DFT results

Task: estimate the transition-state theory on HSE06-D3(BJ)//r²SCAN+rVV10 result for the reaction Si2H6(g) → SiH3* + SiH3* (dissociative adsorption; the two halves go to the two atoms of one dimer) at whichever two nearby dimer atoms give the lowest path (bare Si and bare Si) on bare Si(001)-(2×1) surface, biaxial strain +1.5% (2.44 nm² surface cell) (remark: r2SCAN+rVV10 missed its lab check on barriers; a lower path may exist).
Answer: log10 of the rate constant of crossing the barrier in s⁻¹ (from the adsorbed state, 800 °C) 9.7 and log10 of the rate constant of crossing the barrier in s⁻¹ (from the adsorbed state, 1000 °C) 10.2